Computed values

r2SCAN+rVV10 predicts that Cs2PbAt2Cl2 (space group I4/mmm) has a hull distance of 0.0 meV/atom, a mass density of 5.21 g cm⁻³ and an E_form (SOC) of -1.500 eV/atom.
Measurements on SnMnAg2S4 (agmantinite, orthorhombic, Pmn21) find a density of 4.574 g/cm³ (natural mineral, from X-ray cell). r2SCAN meta-GGA gives SnMnAg2S4 (space group I-42m) a hull distance of 13 meV/atom, a cohesive energy (E_coh) of 3.53 eV/atom, a mass density of 4.56 g cm⁻³ and an E_form (SOC) of -0.517 eV/atom.